Calculated properties

crystal & symmetry & method & result & measured \\
\hline
CaNiBN & P4/nmm & isotropic Eliashberg theory in r2SCAN & isotropic Eliashberg T$_{c}$ (r2SCAN) 0.3 K & superconducting temperature 2.2 K (synthesized at high pressure) \\
tetragonal strontium manganese hafnium oxide (Sr$_{2}$MnHfO$_{6}$) & I4/m & r2SCAN & lowest Γ-point optical vibrational wavenumber 32 cm-1 & - \\